DFT results

HSE run on orthorhombic PbFeAg2S4 (space group Fmm2) finished: total magnetic moment per atom = 0.00 Bohr magnetons per atom
HSE run on Ti3VCN (space group Imm2) (remark: doubtful: it includes the strain energy of another functional's geometry) finished: ΔEf = -0.99 eV per atom